* monoclinic BiPd6SbSr2 (space group C2/m, monoclinic): r2SCAN magnitude of CQ(Bi) 309 MHz, frequency of the uppermost Bi NQR line 51.5 MHz, main component Vzz of the EFG tensor at Sb 12.5 ×10²¹ V/m², EFG asymmetry (Sb) 0.52, magnitude of CQ(Sb) 164 MHz, frequency of the uppermost Sb NQR line 47.1 MHz
* tetragonal Hf4NbScSi4 (space group P4/m, tetragonal): r2SCAN magnitude of CQ(Hf) 260 MHz, frequency of the uppermost Hf NQR line 49.8 MHz, main component Vzz of the EFG tensor at Nb 0.34 ×10²¹ V/m², EFG asymmetry (Nb) 0.00, magnitude of CQ(Nb) 2.61 MHz, frequency of the uppermost Nb NQR line 0.434 MHz
* tetragonal Ba2CaCr2O6 (space group I4/mmm, tetragonal): r2SCAN+U magnitude of CQ(Ca) 1.04 MHz, frequency of the uppermost Ca NQR line 0.223 MHz, main component Vzz of the EFG tensor at Cr 6.77 ×10²¹ V/m², EFG asymmetry (Cr) 0.00, magnitude of CQ(Cr) 24.6 MHz, frequency of the uppermost Cr NQR line 12.3 MHz
* KCrGeS3 (space group P21/m): r2SCAN magnitude of CQ(Cr) 3.40 MHz, frequency of the uppermost Cr NQR line 1.90 MHz, main component Vzz of the EFG tensor at Ge -10.2 ×10²¹ V/m², EFG asymmetry (Ge) 0.10, magnitude of CQ(Ge) 48.4 MHz, frequency of the uppermost Ge NQR line 8.05 MHz
* tetragonal CuMnPt2 (space group P4/mmm, tetragonal): r2SCAN magnitude of CQ(Cu) 7.99 MHz, frequency of the uppermost Cu NQR line 4.02 MHz
* BaCaBiSbO6 (space group P222): r2SCAN magnitude of CQ(Sb) 18.5 MHz, frequency of the uppermost Sb NQR line 4.94 MHz
* orthorhombic Ba2GaPd2 (space group Fdd2, orthorhombic): r2SCAN magnitude of CQ(Pd) 172 MHz, frequency of the uppermost Pd NQR line 47.4 MHz, main component Vzz of the EFG tensor at Ga -4.50 ×10²¹ V/m², EFG asymmetry (Ga) 0.61, magnitude of CQ(Ga) 18.6 MHz, frequency of the uppermost Ga NQR line 9.87 MHz
* monoclinic K2Se6UZr2 (space group C2/m, monoclinic): r2SCAN+rVV10 magnitude of CQ(Zr) 7.45 MHz, frequency of the uppermost Zr NQR line 2.23 MHz